Computed values

optB88-vdW//r2SCAN+rVV10 gives the reaction Si(nPr)Cl3 → Si(nPr)Cl2* + Cl* (Si(nPr)Cl3 = trichloro(propyl)silane) on amorphous Al2O3 with 7.2 OH per nm² (1.11 nm² cell) (remark: not checked against measurements; one patch of a glass that a learned potential made; the slab has a lower form) a ΔE_rxn (separated reactants → adsorbed products) of -0.45 eV.

PBEsol at r2SCAN's lattice gives interstitial N in InGaZnO4 in P2/m (Ga and Zn ordered in rows, charge +2, C1 symmetry, local vibrational mode: the highest of 3 found about its light atoms) (remark: its lab check passed, but had no case like this; further local modes may be missing) a mode frequency (harmonic) of 1154 cm⁻¹.

ωB97M-V//ωB97X-D3(BJ) gives the gas-phase dissociation Y(SMe)3⁻ → Y(SMe)2⁻ (rearranged) + SMe (remark: not checked against measurements) a dissociation energy D_0 of 3.69 eV.

unimolecular rate theory on ωB97M(2)//PBE0-D3(BJ) gives gaseous AlH2(CH3) (10 Pa in 100 Pa N2) (remark: the same calculation in ωB97M-V missed its lab check on main-group rates) a log10 of the total unimolecular decomposition rate constant in s⁻¹ at 100 °C, one-step channels of -28.7, a log10 of the total unimolecular decomposition rate constant in s⁻¹ at 200 °C, one-step channels of -19.8, a log10 of the total unimolecular decomposition rate constant in s⁻¹ at 300 °C, one-step channels of -14.0, a log10 of the total unimolecular decomposition rate constant in s⁻¹ at 400 °C, one-step channels of -9.9 and a decomposition temperature at a total one-step unimolecular rate of 0.01 s⁻¹ of 730 °C.